{"compound": "amorphous InGaZnO4 cooled from the melt at 270 K/ps", "system": "In atom (bonded to 6 O; 2.63 Å from the defect) at interstitial H (charge +1; as a hydroxyl; nearest metals Ga at 2.4 Å, In at 2.6 Å, In at 2.8 Å, Zn at 2.9 Å and Ga at 3.1 Å)", "method": "DFT (r2SCAN)", "remark": "not checked against measurements; a learned potential made the glass; without the cell's charged background, about 0.2 eV higher per unit of positive charge; with the core hole its sign may differ", "initial-state In 1s binding-energy shift (relative to its element's mean in the defect-free film) [eV]": 0.06, "initial-state In 1s binding-energy shift (relative to the same atom without the defect) [eV]": 0.16}
{"compound": "4H-silicon carbide", "system": "complex of a C self-interstitial and a N interstitial, 4H polytype, charge +1, Cs symmetry, local vibrational mode: the 2nd highest of 5", "method": "PBEsol at r2SCAN's lattice", "harmonic wavenumber [cm-1]": 1359}
{"compound": "amorphous 1:3:2 indium-gallium-zinc oxide", "system": "Zn atom (bonded to 5 O at 1.93 to 2.47 Å), defect-free, quenched sample 3", "method": "DFT (r2SCAN)", "remark": "such values missed their lab check; a learned potential made the glass", "quadrupole coupling C_Q of ⁶⁷Zn [MHz]": 21.7, "field-gradient asymmetry η": 0.20}
{"compound": "cleavage of the Al–O bond by H3PO4 in water for the Al(OH)F(H2O)-OAl(OH)2(H2O) cluster model of Al2O3", "system": "3 further explicit waters, etchant at 1 mol/L, a path on which the metal first binds the new group", "method": "ωB97M-V/C-PCM//B3LYP-D4", "remark": "this method missed its lab check; the change with temperature is unreliable; the metal has fewer neighbors than in many solids, so may react far more easily than its film; the metal may hold too few waters; ωB97M-V's barriers on metals are below measured ones; forms with a further bridge, which can be much lower, were left out", "log10 of the Eyring rate per bond in s⁻¹ (80 °C, 1 mol/L of etchant)": 6.2, "log10 of the Eyring rate per bond in s⁻¹ (160 °C, 1 mol/L of etchant)": 7.6}